First-principles data

PBE0-D3(BJ)//ωB97X-D3(BJ) run on the gas-phase ion-pair formation e⁻ + CoF2(OH) → CoF2⁺ + OH⁻ + e⁻ (remark: not checked against measurements) finished: thermochemical threshold energy at 0 K = 11.56 eV